First-principles data

[r2SCAN+rVV10] SiO2 (space group I-4m2): density ρ = 2.15 g cm⁻³, ΔE vs. competing phases = 30 meV atom⁻¹, E_coh = 6.53 eV/atom; vs expt.: SiO2 (phase not stated): density 2.65 g/cm³ (crystalline); SiO2 (α-tridymite): cohesive energy 6.3675 eV per atom (0 K)
[r2SCAN] Bi2CdS3Cl2 (space group C2/m): density ρ = 5.83 g cm⁻³, E_coh = 2.88 eV/atom
[r2SCAN] HgPb₂ (space group I4/mmm, #139): density ρ = 11.79 g cm⁻³, ΔE vs. competing phases = 18 meV atom⁻¹, E_coh = 2.01 eV/atom, DOS at E_F = 0.45 per eV per atom; vs expt.: HgPb2 (leadamalgam, I4/mmm): density 11.98 g/cm³ (from X-ray cell)
[r2SCAN] Na₂Ta₂O₅F₂ (space group Cm, #8): density ρ = 6.06 g cm⁻³, ΔE vs. competing phases = 33 meV atom⁻¹, E_coh = 6.14 eV/atom; vs expt.: Na2Ta2O5F2 (β, C2/m): density 6.02 g/cm³ (direct density measurement)
[r2SCAN] SrTiN₂ (space group I4̄2d, #122): density ρ = 4.36 g cm⁻³, E_coh = 5.51 eV/atom
[r2SCAN+rVV10] BaSi₇ (space group C2/m, #12): density ρ = 3.49 g cm⁻³, ΔE vs. competing phases = 102 meV atom⁻¹, E_coh = 4.57 eV/atom, DOS at E_F = 0.29 per eV per atom
[r2SCAN+rVV10] BaAl₄ (space group I4/mmm, #139): density ρ = 3.48 g cm⁻³, ΔE vs. competing phases = -104 meV atom⁻¹, E_coh = 3.73 eV/atom, DOS at E_F = 0.23 per eV per atom; vs expt.: density 3.54 g/cm³ (X-ray density)
[r2SCAN] Nb₂MoPd₂ (space group I4/mmm, #139): density ρ = 10.12 g cm⁻³, E_coh = 5.64 eV/atom, DOS at E_F = 0.43 per eV per atom
[PBEsol] TiAu2Cd (space group Fm-3m): density ρ = 13.36 g cm⁻³, DOS at E_F = 0.56 per eV per atom
[r2SCAN] InTaS₂ (space group P6̄m2, #187): density ρ = 7.13 g cm⁻³, ΔE vs. competing phases = -25 meV atom⁻¹, DOS at E_F = 0.34 per eV per atom
[r2SCAN] Y₃Re (space group Pnma, #62): density ρ = 6.93 g cm⁻³, ΔE vs. competing phases = 148 meV atom⁻¹, E_coh = 4.91 eV/atom, DOS at E_F = 0.82 per eV per atom
[r2SCAN] Nb₂AlN (space group P6₃/mmc, #194): density ρ = 6.76 g cm⁻³, ΔE vs. competing phases = 132 meV atom⁻¹, E_coh = 6.13 eV/atom, DOS at E_F = 0.26 per eV per atom
[r2SCAN] cesium trifluoride (CsF₃) (space group I4/mcm, #140): density ρ = 3.80 g cm⁻³, ΔE vs. competing phases = 16 meV atom⁻¹, E_coh = 2.39 eV/atom
[r2SCAN+rVV10] LiAlGe₂As₄ (space group I4̄, #82): density ρ = 4.43 g cm⁻³, ΔE vs. competing phases = 29 meV atom⁻¹, E_coh = 3.51 eV/atom
[r2SCAN] CuBe₂InTe₄ (space group I4̄2m, #121): density ρ = 5.56 g cm⁻³, ΔE vs. competing phases = 36 meV atom⁻¹, E_coh = 3.25 eV/atom
[optB86b-vdW] In2SeS (space group R3m): density ρ = 5.03 g cm⁻³, ΔE vs. competing phases = 15 meV atom⁻¹
[r2SCAN] RuIrInSn₃ (space group R3m, #160): density ρ = 9.95 g cm⁻³, ΔE vs. competing phases = 87 meV atom⁻¹, E_coh = 4.42 eV/atom, DOS at E_F = 0.70 per eV per atom
[PBE] NiSbTe (space group P3m1, #156): density ρ = 7.40 g cm⁻³, ΔE vs. competing phases = 38 meV atom⁻¹, E_coh = 3.48 eV/atom, DOS at E_F = 0.40 per eV per atom
[rev-vdW-DF2] Tl₂PtAs₂S₆ (space group P3̄, #147): density ρ = 5.99 g cm⁻³, ΔE vs. competing phases = 18 meV atom⁻¹
[r2SCAN] Er₂NiGe₆ (space group Amm2, #38): density ρ = 8.18 g cm⁻³, ΔE vs. competing phases = 18 meV atom⁻¹, DOS at E_F = 0.22 per eV per atom
[r2SCAN] RbInBr₂F₂ (space group P4/mmm, #123): density ρ = 4.18 g cm⁻³
[r2SCAN] Mg₇Pt₂C (space group I4/mmm, #139): density ρ = 5.46 g cm⁻³, ΔE vs. competing phases = 246 meV atom⁻¹, E_coh = 3.34 eV/atom, DOS at E_F = 0.38 per eV per atom
[r2SCAN] ErCuP₂ (space group Pnma, #62): density ρ = 7.34 g cm⁻³, ΔE vs. competing phases = 15 meV atom⁻¹, DOS at E_F = 0.12 per eV per atom
[rev-vdW-DF2] Sr₂YH₇ (space group P3m1, #156): density ρ = 3.50 g cm⁻³
[r2SCAN] BeV₂O₆ (space group C2, #5): density ρ = 3.26 g cm⁻³, ΔE vs. competing phases = 32 meV atom⁻¹, E_coh = 5.91 eV/atom
[rev-vdW-DF2] Pt₂Al₂Si (space group P3̄m1, #164): density ρ = 9.84 g cm⁻³, ΔE vs. competing phases = 97 meV atom⁻¹, DOS at E_F = 0.23 per eV per atom
[PBEsol] Nb₂SeS₃ (space group P3̄m1, #164): density ρ = 5.20 g cm⁻³, DOS at E_F = 0.50 per eV per atom
[r2SCAN+rVV10] TlAcTe2 (space group P63/mmc): density ρ = 7.12 g cm⁻³, ΔE vs. competing phases = 39 meV atom⁻¹, E_coh = 4.11 eV/atom
[r2SCAN] Cu₂ZnIn (space group Pnma, #62): density ρ = 8.72 g cm⁻³, ΔE vs. competing phases = 59 meV atom⁻¹, E_coh = 2.94 eV/atom, DOS at E_F = 0.23 per eV per atom
[r2SCAN+rVV10] K₂HgSn (space group Cmcm, #63): density ρ = 4.53 g cm⁻³, ΔE vs. competing phases = -10 meV atom⁻¹, E_coh = 1.83 eV/atom
[r2SCAN] Ba₂AgH₄ (space group I4/mmm, #139): density ρ = 5.03 g cm⁻³, ΔE vs. competing phases = 130 meV atom⁻¹, E_coh = 2.74 eV/atom, DOS at E_F = 0.20 per eV per atom
[r2SCAN+rVV10] PbSnCl4 (space group P21/m): density ρ = 5.01 g cm⁻³, ΔE vs. competing phases = 4 meV atom⁻¹, E_coh = 3.31 eV/atom